Crystal, Theory, Remark, Energy barrier for migration along [1-10] of the pair formed by W on a Mo site and a Mo vacancy [eV], Energy barrier for migration along [11-2] of the pair formed by W on a Mo site and a Mo vacancy [eV], Em of the W interstitial/interstitialcy along [1-10] [eV], Em of the W interstitial/interstitialcy along [11-2] [eV]
W diffusion along the Σ3(111)[1-10] symmetric tilt GB in bcc Mo, r²SCAN, this method missed its lab check, 1.39, 1.39, 1.45, 1.46